According to DFT-LDA, InN2Sc (P4/mmm) (remark: doubtful) has a hole effective mass m_h* harmonically averaged over directions of 0.497 m0.

According to PBEsol+D3, CdS2Se2Zn3 (Cmm2) (+2.4% biaxial strain in the (100) plane, other dimensions held) has a hole effective mass m_h* harmonically averaged over directions of 0.287 m0, a strain energy of 12.93 meV atom⁻¹ and a mean in-plane stress σ_∥ (positive = tensile) of 3.668 GPa.

According to r²SCAN, a 2D sheet of CdH2O2 (remark: doubtful) has a hole effective mass m_h* harmonically averaged over directions of 1.315 m0.

According to LAK, AlBAs2 (I212121) (-1% uniaxial strain along [001]) has a hole effective mass m_h* harmonically averaged over directions of 0.294 m0.